Simulation summary

Calculations on As2CdCsK2Rb [R3m] with MACE-MPA-0 (machine-learned potential) yield a lowest zone-center optical phonon frequency (negative if imaginary) of 28.77 cm⁻¹.